CrRhPtPd (space group P4mm), substitutional manganese on the chromium site, 1-in-8 replacement by r2SCAN → density of electronic states g(E) within roughly 0.4 eV on either side of the Fermi level 0.812 states/eV per atom, spin polarisation near the Fermi level 0.61 %, net magnetic moment of the simulation cell (spin only) 0.533 Bohr magnetons, maximum spin magnetic moment on a single atom 3.648 Bohr magnetons